First-principles data

Task: estimate the r2SCAN result for BaPtTeO₆ (P312).
Answer: square root of the c-axis mean-square displacement (MSD) of O at 298 K 0.101 angstrom and rms displacement of O perpendicular to c at 298 K 0.088 angstrom